Relaxed structures from a DFT study of the Al vacancy at the As core of the 30° Shockley partial in AlAs (F-43m)

They can include metastable forms and reference structures, such as a clean host or a free molecule. Learned potentials proposed many of the starting structures, and made any amorphous part.

The defect in the dipole's cell (Al287As288, charge -2, net moment 1 μB), relaxed in r2SCAN:
575
Lattice="21.4726 -19.6914 0.9582 20.3661 19.6914 -0.876 0 0 16.0645" pbc="T T T"
As 12.512 9.418 -0.393
Al 14.846 10.226 -0.267
Al 28.763 10.232 -0.304
As 17.194 6.122 -0.226
As 24.176 6.128 -0.18
Al 19.516 6.937 -0.185
Al 26.488 6.943 -0.231
As 19.508 9.4 -0.192
As 26.459 9.397 -0.229
Al 21.828 10.22 -0.182
As 14.88 12.693 -0.234
Al 17.213 13.509 -0.155
Al 24.157 13.504 -0.167
As 21.84 12.68 -0.141
As 17.284 15.97 -0.061
As 24.191 15.962 -0.084
Al 19.62 16.806 -0.035
As 12.839 -0.55 0.143
Al 26.903 -2.86 0.215
Al 13.004 -2.961 0.319
As 31.693 -3.592 0.365
Al 10.738 -6.317 0.487
Al 31.672 -6.078 0.465
As 10.765 -3.925 0.52
As 8.395 -7.025 0.612
Al 6.131 -2.885 0.733
Al 34.05 -2.818 0.825
As 6.182 -0.417 0.866
Al 3.943 0.444 0.964
As 41.29 -0.422 1.07
Al 38.989 0.409 1.133
As 34.216 -0.374 1.228
As 4.247 2.89 1.208
Al 6.62 3.677 1.26
As 6.66 6.145 1.366
Al 34.545 3.749 1.479
As 34.585 6.197 1.517
Al 9.013 6.927 1.523
As 11.411 2.789 1.616
As 32.236 3.02 1.635
Al 11.347 10.263 1.592
Al 13.726 3.644 1.74
As 13.69 6.12 1.68
Al 29.95 7.005 1.662
As 29.934 9.447 1.686
Al 27.714 3.681 1.825
As 20.691 6.124 1.831
As 27.656 6.14 1.77
Al 16.017 6.937 1.769
Al 23.008 6.939 1.827
As 16.016 9.405 1.755
As 22.985 9.397 1.823
Al 18.343 10.221 1.814
Al 25.3 10.212 1.788
As 25.295 12.666 1.827
As 9.558 -0.662 1.911
As 30.079 -0.425 1.914
As 18.421 2.853 1.859
As 25.41 2.858 1.885
Al 20.742 3.664 1.884
As 18.367 12.685 1.855
Al 20.691 13.508 1.877
Al 23.073 16.806 1.947
As 16.221 -0.419 2.026
As 23.242 -0.422 2.022
Al 18.54 0.397 2.013
Al 25.547 0.402 1.993
As 20.75 15.969 1.967
Al 11.747 0.373 2.089
As 18.764 -16.818 2.21
Al 21.082 -15.989 2.17
As 21.148 -13.528 2.247
Al 21.134 -6.148 2.244
As 21.072 -3.692 2.169
Al 16.415 -2.87 2.198
Al 23.387 -2.876 2.172
Al 16.528 -12.691 2.311
Al 23.474 -12.71 2.251
As 16.53 -10.238 2.336
As 23.493 -10.247 2.278
Al 18.844 -9.422 2.285
Al 25.823 -9.432 2.317
As 18.82 -6.966 2.265
As 25.812 -6.969 2.288
As 14.14 -3.741 2.342
As 28.096 -3.685 2.263
Al 30.42 -2.828 2.3
Al 32.214 0.668 2.301
Al 14.182 -6.185 2.369
Al 28.14 -6.144 2.357
As 30.496 -10.276 2.455
Al 11.893 -9.459 2.478
As 11.879 -7.02 2.518
As 32.841 -6.943 2.504
Al 9.572 -3.05 2.462
Al 7.238 -6.213 2.633
Al 35.186 -6.16 2.722
As 7.249 -3.771 2.7
As 35.245 -3.697 2.814
Al 7.488 0.399 2.796
Al 37.601 -2.887 2.912
As 2.857 -0.421 2.983
Al 0.566 0.418 3.039
As 37.825 -0.431 3.119
Al 35.522 0.373 3.218
As 7.813 2.822 3.271
As 35.666 2.856 3.447
Al 33.431 6.992 3.548
Al 10.196 3.576 3.568
As 10.178 6.07 3.57
As 12.511 9.413 3.625
Al 31.14 3.822 3.676
As 31.099 6.254 3.667
Al 12.507 6.928 3.668
Al 28.778 10.243 3.71
As 14.926 2.849 3.8
As 28.882 2.86 3.822
As 17.2 6.127 3.795
As 24.182 6.132 3.833
Al 19.523 6.941 3.834
Al 26.494 6.955 3.783
As 19.51 9.403 3.824
As 26.468 9.411 3.786
Al 14.844 10.228 3.752
Al 21.831 10.222 3.835
As 14.871 12.698 3.785
As 21.93 2.855 3.901
Al 17.252 3.663 3.859
Al 24.239 3.673 3.884
As 21.847 12.685 3.875
Al 17.205 13.508 3.865
Al 24.165 13.508 3.851
As 24.22 15.972 3.932
As 19.762 -0.42 4.017
As 26.682 -0.419 4.034
Al 15.068 0.397 4.05
Al 22.064 0.399 4.012
Al 28.986 0.383 3.957
As 17.265 15.97 3.964
Al 19.599 16.803 3.986
As 22.228 -16.811 4.174
Al 17.604 -15.996 4.232
Al 24.563 -15.984 4.179
As 17.6 -3.696 4.202
As 24.571 -3.695 4.202
Al 19.901 -2.873 4.167
Al 26.892 -2.865 4.236
As 12.748 -0.435 4.22
As 17.67 -13.532 4.303
As 24.632 -13.522 4.263
Al 19.986 -12.708 4.262
Al 26.97 -12.711 4.32
As 20.002 -10.247 4.29
As 26.998 -10.241 4.338
Al 22.323 -9.427 4.282
As 22.305 -6.968 4.26
Al 17.658 -6.151 4.276
Al 24.629 -6.153 4.281
Al 12.959 -2.886 4.324
Al 15.377 -9.437 4.363
Al 29.335 -9.424 4.437
As 15.357 -6.99 4.359
As 29.345 -6.943 4.388
As 31.708 -3.584 4.376
As 13.07 -10.261 4.455
Al 10.698 -6.162 4.518
Al 31.677 -6.076 4.478
As 8.396 -7 4.627
As 10.656 -3.687 4.556
Al 6.18 -2.902 4.75
Al 34.088 -2.849 4.828
As 6.418 -0.436 4.868
Al 32.282 0.666 4.891
Al 4.094 0.414 4.967
As 41.224 -0.423 5.103
Al 38.928 0.411 5.17
As 4.268 2.874 5.217
As 34.424 -0.441 5.262
Al 6.625 3.674 5.274
As 6.664 6.143 5.372
Al 34.568 3.753 5.481
As 34.593 6.2 5.539
Al 9.011 6.929 5.546
Al 11.347 10.266 5.609
As 11.387 2.787 5.689
As 32.278 2.997 5.656
As 13.687 6.116 5.709
Al 29.946 7.016 5.692
As 29.936 9.457 5.708
Al 13.732 3.642 5.787
Al 27.705 3.686 5.814
As 20.702 6.131 5.848
As 27.653 6.146 5.784
Al 16.02 6.937 5.791
Al 23.018 6.944 5.843
As 16.016 9.404 5.77
As 22.991 9.402 5.839
Al 18.344 10.22 5.83
Al 25.306 10.216 5.805
As 25.299 12.67 5.847
As 18.453 2.859 5.884
As 25.402 2.86 5.897
Al 20.766 3.672 5.904
As 18.369 12.684 5.868
Al 20.693 13.508 5.891
As 16.325 -0.425 6.025
As 23.219 -0.423 6.044
As 30.271 -0.36 5.956
Al 18.613 0.404 6.017
Al 25.516 0.403 6.021
As 20.753 15.969 5.974
Al 23.075 16.81 5.955
As 18.748 -16.817 6.228
Al 21.069 -15.987 6.189
As 21.072 -3.693 6.19
Al 16.437 -2.878 6.204
Al 23.385 -2.876 6.19
As 21.141 -13.525 6.264
Al 16.535 -12.692 6.329
Al 23.466 -12.7 6.269
As 23.492 -10.238 6.293
Al 18.847 -9.421 6.305
Al 25.823 -9.422 6.334
As 18.821 -6.966 6.287
As 25.819 -6.957 6.303
Al 21.135 -6.149 6.263
As 14.144 -3.719 6.306
As 28.119 -3.66 6.274
Al 30.449 -2.791 6.312
Al 11.667 0.392 6.293
As 16.536 -10.24 6.363
Al 14.189 -6.171 6.365
Al 28.149 -6.125 6.369
As 30.497 -10.276 6.467
Al 11.897 -9.458 6.465
As 11.889 -7.018 6.473
As 32.838 -6.941 6.52
Al 7.243 -6.213 6.66
Al 35.182 -6.158 6.749
Al 9.551 -3.007 6.677
As 7.241 -3.769 6.751
As 35.232 -3.694 6.856
Al 37.586 -2.879 6.941
As 2.876 -0.414 6.945
Al 0.581 0.419 7.015
Al 7.382 0.44 6.996
As 37.776 -0.42 7.18
As 9.555 -0.601 7.29
Al 35.474 0.433 7.307
As 7.787 2.866 7.306
As 35.666 2.892 7.476
Al 10.189 3.599 7.647
As 10.171 6.089 7.591
Al 33.426 7.006 7.564
As 12.512 9.422 7.641
Al 31.118 3.761 7.668
As 31.109 6.211 7.674
Al 12.505 6.94 7.695
Al 28.772 10.243 7.73
As 14.959 2.857 7.821
As 28.848 2.887 7.828
As 17.212 6.141 7.813
Al 26.494 6.949 7.802
As 19.514 9.41 7.841
As 26.467 9.405 7.804
Al 14.849 10.228 7.77
As 14.88 12.695 7.799
Al 29.02 0.436 7.908
As 21.939 2.857 7.926
Al 17.272 3.68 7.876
Al 24.247 3.676 7.906
As 24.182 6.133 7.853
Al 19.533 6.949 7.851
Al 21.834 10.225 7.852
As 21.842 12.685 7.892
Al 17.214 13.51 7.88
Al 24.158 13.505 7.869
As 24.186 15.963 7.949
As 26.717 -0.408 8.022
Al 15.237 0.409 8.048
Al 22.063 0.4 8.043
As 17.284 15.971 7.973
Al 19.62 16.806 8.002
As 19.763 -0.416 8.056
As 22.231 -16.81 8.181
Al 24.566 -15.984 8.187
As 17.593 -3.694 8.225
As 24.579 -3.687 8.217
Al 19.897 -2.87 8.187
Al 26.902 -2.858 8.246
As 12.993 -0.448 8.175
Al 17.611 -15.99 8.258
As 17.674 -13.528 8.325
As 24.631 -13.522 8.27
Al 19.989 -12.705 8.283
Al 26.97 -12.715 8.333
As 20.007 -10.244 8.308
Al 22.327 -9.424 8.301
As 22.311 -6.964 8.277
Al 17.651 -6.148 8.295
Al 24.633 -6.147 8.297
Al 13.03 -2.907 8.338
As 26.996 -10.244 8.35
Al 15.366 -9.424 8.377
Al 29.33 -9.415 8.447
As 15.341 -6.972 8.375
As 29.34 -6.938 8.4
As 31.693 -3.59 8.395
As 13.05 -10.233 8.476
Al 10.754 -6.293 8.525
Al 31.672 -6.076 8.495
As 10.79 -3.886 8.548
As 8.409 -7.01 8.644
Al 6.124 -2.889 8.774
Al 34.05 -2.818 8.857
As 6.177 -0.42 8.93
Al 3.937 0.446 9.011
As 41.291 -0.422 9.113
Al 38.99 0.409 9.17
As 4.243 2.894 9.238
As 34.215 -0.374 9.26
Al 6.614 3.688 9.316
As 6.656 6.157 9.394
Al 34.545 3.748 9.512
As 34.586 6.197 9.551
Al 9.001 6.963 9.558
Al 11.347 10.275 9.626
As 11.431 2.811 9.698
As 32.236 3.021 9.668
As 13.701 6.14 9.722
Al 29.953 7.014 9.695
As 29.94 9.459 9.721
As 9.651 -0.591 9.822
Al 13.746 3.668 9.802
As 27.66 6.147 9.804
Al 16.027 6.95 9.809
As 16.023 9.416 9.789
Al 18.349 10.229 9.848
Al 25.31 10.226 9.821
As 30.077 -0.424 9.946
As 18.45 2.864 9.908
As 25.413 2.862 9.92
Al 20.762 3.676 9.923
Al 27.717 3.685 9.858
As 20.704 6.135 9.867
Al 23.019 6.95 9.861
As 22.995 9.408 9.856
As 18.372 12.692 9.889
As 25.31 12.681 9.859
Al 20.697 13.513 9.912
Al 25.551 0.404 10.028
As 20.758 15.974 10.002
Al 23.083 16.811 9.988
As 16.323 -0.413 10.099
As 23.246 -0.419 10.06
Al 18.605 0.409 10.062
As 18.763 -16.819 10.244
Al 21.08 -15.988 10.206
As 21.075 -3.69 10.206
Al 16.43 -2.864 10.23
Al 23.389 -2.873 10.206
Al 11.878 0.39 10.191
As 21.147 -13.527 10.281
Al 16.529 -12.69 10.345
Al 23.473 -12.708 10.287
As 23.493 -10.245 10.311
Al 18.846 -9.42 10.319
As 18.822 -6.964 10.301
As 25.811 -6.966 10.321
Al 21.136 -6.146 10.278
As 28.095 -3.683 10.295
Al 30.419 -2.826 10.332
Al 32.212 0.668 10.333
As 16.533 -10.237 10.372
Al 25.822 -9.429 10.351
Al 14.183 -6.148 10.394
Al 28.139 -6.142 10.388
As 14.142 -3.702 10.364
As 30.491 -10.25 10.476
Al 11.894 -9.435 10.514
As 32.842 -6.935 10.534
Al 9.594 -2.983 10.486
As 11.882 -6.99 10.56
Al 7.254 -6.191 10.667
As 7.277 -3.745 10.727
Al 35.187 -6.155 10.755
As 35.245 -3.694 10.846
Al 7.556 0.435 10.808
Al 37.601 -2.885 10.946
As 2.874 -0.417 11.036
Al 0.578 0.418 11.08
As 37.823 -0.43 11.153
Al 35.521 0.374 11.251
As 7.85 2.856 11.289
As 35.667 2.856 11.48
As 10.17 6.131 11.574
Al 33.431 6.999 11.579
Al 10.25 3.646 11.687
Al 31.14 3.825 11.708
As 31.101 6.257 11.699
Al 12.504 6.951 11.709
As 12.515 9.433 11.656
Al 28.784 10.264 11.744
As 14.925 2.847 11.837
As 17.205 6.132 11.83
Al 26.498 6.964 11.816
As 26.475 9.422 11.819
Al 14.848 10.238 11.786
As 14.875 12.706 11.818
As 21.937 2.859 11.942
As 28.883 2.862 11.855
Al 17.235 3.666 11.893
Al 24.243 3.679 11.92
As 24.188 6.138 11.868
Al 19.525 6.947 11.867
As 19.517 9.41 11.857
Al 21.837 10.23 11.868
As 21.858 12.693 11.907
Al 17.209 13.513 11.899
Al 24.179 13.521 11.884
Al 14.997 0.369 12.038
Al 28.986 0.384 11.991
As 17.269 15.974 11.997
As 24.248 15.984 11.964
Al 19.603 16.805 12.02
As 19.779 -0.417 12.076
As 26.682 -0.418 12.07
Al 22.075 0.402 12.058
As 22.23 -16.809 12.206
Al 24.565 -15.985 12.216
As 17.597 -3.693 12.243
As 24.571 -3.694 12.237
Al 19.898 -2.871 12.204
Al 17.604 -15.996 12.266
As 17.671 -13.531 12.337
As 24.635 -13.522 12.297
Al 19.987 -12.706 12.297
As 20.003 -10.245 12.324
Al 22.324 -9.426 12.317
As 22.305 -6.966 12.295
Al 24.629 -6.152 12.316
Al 17.656 -6.144 12.31
Al 26.892 -2.866 12.271
Al 12.973 -2.731 12.33
Al 26.974 -12.709 12.359
As 26.999 -10.239 12.371
Al 15.375 -9.423 12.391
As 15.353 -6.975 12.384
As 29.345 -6.938 12.42
As 31.708 -3.581 12.408
As 12.713 -0.319 12.372
As 13.07 -10.253 12.485
Al 29.335 -9.417 12.472
Al 31.677 -6.072 12.511
Al 10.699 -6.088 12.552
As 10.674 -3.604 12.593
As 8.41 -6.976 12.661
Al 6.216 -2.877 12.787
Al 34.088 -2.848 12.86
As 6.511 -0.418 12.905
Al 32.281 0.667 12.922
Al 4.159 0.412 13.005
As 41.225 -0.422 13.135
Al 38.929 0.413 13.203
As 4.28 2.874 13.245
As 34.423 -0.44 13.294
Al 6.64 3.664 13.3
As 6.675 6.14 13.402
Al 34.568 3.754 13.512
As 11.334 2.625 13.619
As 34.594 6.201 13.568
Al 9.023 6.94 13.577
Al 11.348 10.272 13.642
As 32.279 2.998 13.687
As 13.68 6.101 13.728
Al 29.946 7.019 13.723
As 29.935 9.46 13.738
Al 13.573 3.604 13.761
Al 27.706 3.687 13.847
As 27.654 6.147 13.816
Al 16.001 6.931 13.817
As 16.016 9.403 13.801
Al 25.309 10.225 13.837
As 18.438 2.857 13.916
As 25.404 2.86 13.932
Al 20.752 3.67 13.937
As 20.699 6.13 13.881
Al 23.015 6.946 13.875
As 22.994 9.406 13.871
Al 18.343 10.221 13.861
As 18.372 12.685 13.9
As 25.311 12.682 13.88
Al 20.696 13.51 13.921
As 16.281 -0.424 14.04
As 30.272 -0.36 13.989
As 20.761 15.971 14.005
Al 23.086 16.812 13.984
As 23.221 -0.424 14.088
Al 18.572 0.4 14.054
Al 25.517 0.402 14.059
Al 21.072 -15.987 14.222
As 21.069 -3.692 14.227
Al 16.406 -2.869 14.238
Al 23.383 -2.877 14.226
As 18.75 -16.816 14.261
As 21.144 -13.525 14.297
Al 23.47 -12.701 14.302
As 23.495 -10.239 14.327
Al 18.845 -9.418 14.338
As 18.818 -6.963 14.322
As 25.82 -6.958 14.337
Al 21.132 -6.148 14.297
As 14.115 -3.705 14.317
As 28.121 -3.663 14.308
Al 30.45 -2.791 14.345
Al 16.534 -12.687 14.36
As 16.533 -10.234 14.391
Al 25.826 -9.424 14.369
Al 14.18 -6.147 14.387
Al 28.151 -6.128 14.405
As 30.497 -10.266 14.501
Al 11.893 -9.445 14.49
As 11.882 -7.005 14.493
As 32.839 -6.936 14.553
Al 7.257 -6.184 14.692
Al 9.587 -2.884 14.744
Al 35.183 -6.155 14.781
As 7.283 -3.738 14.787
As 35.232 -3.692 14.888
Al 37.586 -2.878 14.973
As 2.89 -0.412 14.962
Al 0.593 0.42 15.04
Al 7.536 0.414 15.056
As 37.774 -0.419 15.21
Al 35.472 0.434 15.338
As 7.796 2.863 15.329
As 9.774 -0.515 15.489
As 35.666 2.893 15.508
Al 10.221 3.565 15.516
As 10.174 6.073 15.617
Al 33.425 7.005 15.592
Al 31.118 3.76 15.699
As 31.109 6.21 15.704
Al 12.497 6.931 15.705
As 14.89 2.846 15.803
Al 29.022 0.435 15.942
As 28.849 2.885 15.86
Al 17.214 3.656 15.891
Al 24.239 3.671 15.937
Al 15.071 0.393 16.001
As 21.929 2.852 15.957
As 19.735 -0.419 16.09
As 26.72 -0.41 16.057
Al 22.042 0.396 16.078
As 22.237 -16.81 16.212
Al 24.576 -15.988 16.215
As 24.58 -3.69 16.249
Al 19.883 -2.872 16.219
Al 17.611 -15.989 16.289
As 24.638 -13.525 16.302
Al 19.989 -12.705 16.314
As 20.006 -10.244 16.34
Al 22.327 -9.425 16.333
As 22.31 -6.966 16.309
Al 17.643 -6.145 16.327
Al 24.634 -6.149 16.33
As 17.578 -3.692 16.256
As 17.673 -13.526 16.355
Al 26.98 -12.723 16.362
As 27 -10.25 16.385
Al 15.362 -9.421 16.406
As 15.333 -6.968 16.398
As 29.342 -6.945 16.438
As 13.047 -10.234 16.499
Al 29.335 -9.424 16.487
